DFT results

## HfSbV (space group I4/mmm)
r2SCAN results
bare conduction-electron plasma energy Ep: 3.01 eV
unscreened plasma energy (minimum over polarisation directions): 2.52 eV
energy of the lowest-lying plasmon: 18.43 eV
solar absorptivity of the opaque material: 48 %
visible light transmittance of a 10 nm film: 24 %
width of the hyperbolic region: 0.00 eV

## AcK3Np2Te6 (space group C2/m)
r2SCAN+rVV10 results
me*: 0.53 mₑ

## CaSc2O4 (space group Pnma)
r2SCAN results
Bader volume averaged over Ca sites: 11.3 Å³
Bader volume averaged over Sc sites: 8.3 Å³
Bader volume averaged over O sites: 13.5 Å³

## InKO6Te2 (space group Pnma)
r2SCAN shifted to the HSE06 gap results
long-wavelength refractive index: 1.93
optical dielectric constant: 3.72
optical constant n at 589 nm: 1.98
birefringence in the long-wavelength limit: 0.088
birefringence value (Δn) at λ = 589 nm: 0.101
Vd: 25

## BaPd10Y (space group Pmmm)
r2SCAN results
optical reflectivity R at 450 nm: 53 %
optical reflectivity R at 550 nm: 59 %
optical reflectivity R at 633 nm: 61 %
optical reflectivity R at 650 nm: 61 %

## CrF4Mn (space group P21/c)
r2SCAN+U results
me* (18° from a*): 0.73 mₑ
me*[010]: 0.97 mₑ
effective electron mass at 18° to the c direction: 1.1 mₑ

## Ti3MnIr2 (space group P4/mmm), 193Ir Mössbauer spectrum
r2SCAN results
chemical isomer shift of Ir relative to iridium metal: 1.33 mm/s

## Au4Ba2InSi3 (space group P-4m2)
r2SCAN results
Ba 5d partial density of states at the Fermi level per eV per Ba atom: 0.48
Au 5d partial density of states at the Fermi level per eV per Au atom: 0.12
In 5s partial density of states at the Fermi level per eV per In atom: 0.090
In 5p partial density of states at the Fermi level per eV per In atom: 0.48
Si 3p partial density of states at the Fermi level per eV per Si atom: 0.53

## CuPt4Sb3Sr2 (space group P-4m2)
r2SCAN results
Bader volume averaged over Sr sites: 18.6 Å³
Bader volume averaged over Pt sites: 25.4 Å³
Bader volume averaged over Cu sites: 15.1 Å³
Bader volume averaged over Sb sites: 22.2 Å³

## Au2BaSn2 (space group I4/mmm)
r2SCAN results
Ba 5p orbital occupancy per atom: 6.0
EF-referenced center of mass of the occupied Ba 5p partial DOS: -13.69 eV
Au 5d orbital occupancy per atom: 9.7
EF-referenced center of mass of the occupied Au 5d partial DOS: -4.73 eV
Sn 5s orbital occupancy per atom: 1.7
EF-referenced center of mass of the occupied Sn 5s partial DOS: -7.10 eV

## BaIrAgGa2 (space group P4/mmm)
r2SCAN results
absorptive part of the interband relative permittivity at 0.5 eV: 2.1
absorptive part of the interband relative permittivity at 0.75 eV: 1.8
absorptive part of the interband relative permittivity at 1 eV: 1.8
absorptive part of the interband relative permittivity at 1.25 eV: 3.0
absorptive part of the interband relative permittivity at 1.5 eV: 6.0
absorptive part of the interband relative permittivity at 2 eV: 9.3

## Be5Sc (space group P6/mmm)
r2SCAN results
Re εr at 633 nm wavelength: 1.3
ε2 at 633 nm: 15